First-principles data

Q: What does HSE06 give for a barium–niobium defect pair (BaHf–NbHf) in baddeleyite-type HfO$_2$ (charge 0, spin 1/2, about C1 symmetry, nucleus: Ba with 8 O at 2.41 to 3.27 Å, part of the defect, 4.42 Å from the atom with the most spin) (remark: this charge is never the stable one; the isotropic part lacks core polarization)?
A: The principal ¹³⁷Ba hyperfine value (smallest in size) is 56.6 MHz, the principal ¹³⁷Ba hyperfine value (middle in size) is 57.0 MHz and the principal ¹³⁷Ba hyperfine value (largest in size) is 139 MHz.